{"formula": "TaNb₂CuAl₇", "sg": "#8", "xc": "PET-OMAD-S (machine-learned potential)", "frequency of the lowest Γ-point optical mode (negative values denote imaginary frequencies) [1/cm]": 104.5}
{"formula": "In3Sc2AlN6", "sg": "P31m", "xc": "PET-OMat-S (machine-learned potential)", "frequency of the lowest Γ-point optical mode (negative values denote imaginary frequencies) [1/cm]": 124.5}